Compound	Symmetry	Case	Theory	Work function φ [eV]
Ni2Pd3	I4/mmm	(107) surface	r2SCAN meta-GGA	4.71
chromium germanium carbide MAX phase (10-12)	-	-	r2SCAN meta-GGA	4.37
orthorhombic TiCu2Au (010)	Pmmn	-	r2SCAN meta-GGA	4.59
Co3Zn	Fm-3m	(110) surface	r2SCAN meta-GGA	4.68